interstitial H in non-crystalline In-Ga oxide of metal ratio In:Ga = 2:1, q = +1, hydroxyl site: O coordinated by Ga (1.91 Å), Ga (2.08 Å), In (2.52 Å), next O 1.81 Å away from H by DFT (r2SCAN) (remark: a learned potential made the glass; this method's wavenumbers just missed their lab check) → harmonic O-H stretch wavenumber 3450 cm-1, O-H bond length 0.978 Å, Bader charge of H 0.59 e
O vacancy near the SiO2/4H-SiC(1-100) interface, interface 2, depth 4.6 Å into a-SiO2, 2 silicon neighbors by hybrid DFT (HSE06) (remark: one site in one model; this method missed its lab check) → effective correlation energy U (charge 0) 1.29 eV, effective correlation energy U (charge -1) 0.42 eV
gas-phase reaction ZrCl3(NEtMe) → ZrHCl3 + MeN=CHMe by PBE0-D3(BJ) (remark: not checked against measurements; the saddle lies below the separated products) → activation enthalpy at 298 K (one step) 170.1 kJ/mol, activation entropy at 298 K and 1 bar (one step) -13 J/(mol K)
alpha-quartz SiO2 (space group P3221, No. 154), substitutional gold on the silicon site (Au_Si) by DD-RSH-CAM (remark: this charge state isn't settled) → distance from the Au atom to its nearest neighbour, O (charge -1) 1.90 Å, displacement of the Au atom from the lattice site (charge -1) 0.01 Å, distance from the Au atom to its nearest neighbour, O (charge -2) 1.96 Å, displacement of the Au atom from the lattice site (charge -2) 0.79 Å, distance from the Au atom to its nearest neighbour, O (charge -3) 2.02 Å, displacement of the Au atom from the lattice site (charge -3) 0.81 Å
non-resonant production of the Os⁺/Cl⁻ ion pair by electron impact on gaseous OsCl by B2GP-PLYP-D3(BJ)//ωB97X-D3(BJ) (remark: not checked against measurements; includes a large, rough spin-orbit shift) → thermochemical threshold energy at 0 K 8.42 eV
gaseous Y(iPr-guan)3, from the crystal with space group P-1, 2 formula units per primitive cell by rev-vdW-DF2 → dipole moment 0.03 D, lowest harmonic wavenumber 31 cm-1, mean Y-N bond length 2.380 Å
gaseous CuF2, name: copper difluoride by PBE0-D3(BJ)//ωB97X-D3(BJ) → vertical ionization energy 12.77 eV
CH2OH(ads) → CH2(ads) + OH(ads) on Mo5Si3(110) with Si termination by rev-vdW-DF2 (remark: not checked against measurements) → reaction energy (each species adsorbed separately) -1.26 eV
gas-phase reaction CH3CH(CH3)CH(CH3)CH3 → CH3C(CH3)C(CH3)CH3 + H2 by optB88-vdW//PBE0-D3(BJ) (remark: not checked against measurements) → reaction enthalpy at 298 K 95.6 kJ/mol
the aqueous oxidation of the Si-Si bond of Si(OH)3-SiH3 (a cluster model of silicon) by HOCl, 3 further explicit waters, etchant at 1 mol/L, one-step oxidation by r2SCAN-D4/SMD//B3LYP-D4 (remark: this method missed its lab check) → Gibbs energy of the reactant complex relative to the separated reactants (25 °C) 17.1 kJ/mol, Gibbs energy of the transition state relative to the separated reactants (2 Si-O bonds form, Si-Si breaks, O-Cl breaks and 3 H transfers, 25 °C) 58.9 kJ/mol, Gibbs energy of the product complex relative to the separated reactants (25 °C) -470.7 kJ/mol
MoO(NH2)Cl3 adsorbed on Mo/N-terminated β-Mo2N(001) by RPBE//rev-vdW-DF2 (remark: the same calculation in rev-vdW-DF2 missed its lab check) → formation energy (against Mo(s), HCl(g), NH3(g), H2O(g) and H2(g)) -4.82 eV
amorphous InGaZnO4 (cooled at 3 K/ps), O atom (bonded to 1 In, 1 Ga and 1 Zn; 2.36 Å from the defect) at an O vacancy holding one H (charge -1; as H on metal; the missing O was bonded to 2 Ga and 1 Zn; nearest metals Ga at 1.6 Å, Zn at 1.7 Å, Ga at 2.1 Å, Ga at 3.1 Å and Zn at 3.5 Å) by DFT (r2SCAN) (remark: not checked against measurements; a learned potential made the glass; it may ionize in a larger cell; metals trap two of the electrons, and in HSE06 such forms are almost never as stable as charge +1; without the cell's charged background, about 0.2 eV higher per unit of positive charge; with the core hole its sign may differ) → initial-state O 1s binding-energy shift (relative to its element's mean in the defect-free film) -0.33 eV, initial-state O 1s binding-energy shift (relative to the same atom without the defect) -0.01 eV
1H-MoSe2 monolayer, free-standing, with one top-side Se point vacancy and one Cr atom by HSE06+rVV10 on r2SCAN+rVV10 geometries (remark: not checked against measurements; assumes that the spin changes freely) → barrier to pass through the sheet from where it lands (from above) 3.54 eV, barrier to pass through the sheet from where it lands (from below) 2.19 eV
Si, palladium at a substitutional site (Pd_Si), charge +1, spin 1/2, about C3v symmetry, nucleus: Si with 4 Si at 2.34 to 2.37 Å, 6.1 Å from the atom with the most spin, mean of 3 alike by hybrid DFT (HSE06) (remark: the isotropic part lacks core polarization) → principal ²⁹Si hyperfine value (smallest in size) -12.8 MHz, principal ²⁹Si hyperfine value (middle in size) -13.4 MHz, principal ²⁹Si hyperfine value (largest in size) -26.1 MHz
gaseous YCl3(NHMe2), name: trichloro(dimethylamine)yttrium by B2GP-PLYP-D3(BJ)//ωB97X-D3(BJ) (remark: not checked against measurements) → vertical ionization energy 10.66 eV, adiabatic ionization energy (the cation is in loosely held pieces) 9.38 eV, adiabatic electron affinity 0.41 eV, anion vertical detachment energy 1.25 eV
CH3CH2CH2N(CH3)CH3* dissociation to CH3CHCH2N(CH3)CH3* + H* on the NiSi(111) surface exposing both Ni and Si by harmonic transition-state theory on RPBE//rev-vdW-DF2 → log10 of the forward rate constant in s⁻¹ (200 °C) -2.2, log10 of the forward rate constant in s⁻¹ (300 °C) 0.3, log10 of the forward rate constant in s⁻¹ (400 °C) 2.1, log10 of the backward rate constant in s⁻¹ (300 °C, per site at unit coverages) -3.0, log10 of the reaction probability per collision from the gas (300 °C) -16.9
bridged organosilica glass (SiCOH) with 25% CH2 and 75% O bridges (simulated as Si32C16O48H32), one NO molecule, bottleneck site of one cell, centred 2.06 Å from the nearest atom of the original gas-free glass, encircled by 7 Si, 1 C and 6 O ring atoms, nearest contact oxygen to hydrogen at 2.13 Å by rev-vdW-DF2 on r2SCAN+rVV10 geometries (remark: not checked against measurements; the glass is a bond-switching model; the search can miss sites where the gas takes an electron or reacts) → barrier to permeation (highest point of the easiest path through the glass, relative to the free gas) 0.93 eV, barrier to diffusion (highest point of the easiest path through the glass, relative to the lowest site) 1.25 eV
amorphous In-Ga-Zn oxide (In:Ga:Zn = 2:1:1), Zn atom (bonded to 4 O; 3.91 Å from the defect) at an O vacancy holding two H (charge +2; as one H on metal and a hydroxyl; the missing O was bonded to 2 In and 2 Zn; nearest metals Zn at 1.9 Å, In at 2.2 Å, In at 2.2 Å, Zn at 2.6 Å and Zn at 3.5 Å) by HSE06 on r2SCAN geometries (remark: such values missed their lab check; a learned potential made the glass; the sign means little, as η is near 1) → quadrupole coupling C_Q of ⁶⁷Zn -17.4 MHz
AlClF2* dissociation to AlF2* + Cl* on the IrAl(110) surface exposing both Al and Ir by RPBE//rev-vdW-DF2 (remark: an earlier saddle may be higher) → activation barrier from the adsorbed reactant 0.56 eV, energy of the transition state relative to the gas-phase reactant -0.92 eV
clean Ru(0001) surface, C atom (in C2H6N; bonded to 3 H and N; one of 2 alike) of reacted Ta(NMe2)5 (split into C8H24N4Ta (on Ru) and C2H6N (on Ru)), surface coverage 0.99 nm⁻² by RPBE ΔSCF on r2SCAN+rVV10 geometries (remark: its lab check passed, but had no case like this; other products may be lower) → core-level C 1s binding energy (from the Fermi level, calibrated to one measured line) 285.31 eV
free-standing (01-11) film of 8 cation layers cut from hexagonal (P-3m1) La2O3, indices based on a 3.9 × 3.9 × 6.1 Å unit cell, bare surfaces by one-shot HSE06 on r2SCAN+rVV10 orbitals and geometries (remark: not checked against measurements) → surface energy (mean of both faces) 0.67 J/m2, energy relative to the bulk hexagonal (P-3m1) phase 143.7 meV per cation
orthorhombic Pca21 ZrO2 in which La takes 12.5% of the metal sites by filling one adjacent metal plane after another normal to the a axis and 3.12% of the O atoms are removed to balance the charge, σ = 0, Zr28La4O62 simulation cell, monodomain, direction 1 = longest axis, direction 3 = +P defined from the fluorite structure by DFT (r2SCAN) (remark: not checked against measurements; a more distorted form of the stress-free polar phase is lower) → piezoelectric constant d33 -0.3 pm/V, piezoelectric constant d31 -5.3 pm/V, piezoelectric constant d32 -8.7 pm/V, piezoelectric constant d15 -2.3 pm/V, piezoelectric constant d24 6.3 pm/V, piezoelectric constant d33,f of a clamped film (along c) -3.40 pm/V
gaseous Co(NO)⁺, doublet, cation of: nitrosylcobalt by PBE0-D3(BJ)//ωB97X-D3(BJ) → electronic energy of the quartet relative to the doublet 0.26 eV
gas-phase dissociative ionization e⁻ + InMe2(SiH3) → InMe2⁺ + SiH3 + 2 e⁻ by CCSD(T)//ωB97X-D3(BJ) (remark: not checked against measurements) → thermochemical threshold energy at 0 K 8.52 eV